ordered Ba$_{0.5}$Sr$_{0.5}$PtGe$_3$ (Amm2)
functional: DFT-HSE06
E$_{form}$: -0.68 eV/atom

Na2CdSnSTe3 (Cm)
functional: vdW-DF
remark: doubtful: it includes the strain energy of another functional's geometry
E$_{form}$: -0.60 eV/atom

RaAuSF (P4/nmm)
functional: SCAN
E$_{form}$: -2.01 eV/atom

ordered GeS$_{0.25}$Se$_{0.25}$Te$_{0.5}$ (R3m)
functional: MACE-MPA-0 (machine-learned potential)
E$_{form}$: -0.14 eV/atom

Zr3S2Se3Te (P3m1)
functional: r2SCAN+rVV10
E$_{form}$: -1.58 eV/atom

Ba3Tl2O6 (I4/mmm)
functional: MACE-MPA-0 (machine-learned potential)
E$_{form}$: -1.87 eV/atom

ordered Sr$_{0.5}$Ca$_{0.5}$NiAgSi$_2$ (C222)
functional: vdW-DF-cx
E$_{form}$: -0.41 eV/atom

Rb$_2$PN$_5$ (Fmmm)
functional: r2SCAN+D3(BJ)
E$_{form}$: -0.11 eV/atom

Mg5CdZn2O8 (P4/mmm)
functional: MACE-MPA-0 (machine-learned potential)
E$_{form}$: -2.23 eV/atom

Mg3ZnSeTe3 (Cm)
functional: DFT-r2SCAN
E$_{form}$: -1.00 eV/atom

Ti$_2$Pt$_2$PbSi (P$\bar{4}$m2)
functional: DFT (LDA)
remark: doubtful: it includes the strain energy of another functional's geometry
E$_{form}$: -0.73 eV/atom

ordered FeSi$_{0.75}$Ge$_{0.25}$ (Im$\bar{3}$m)
functional: vdW-DF2
E$_{form}$: 0.05 eV/atom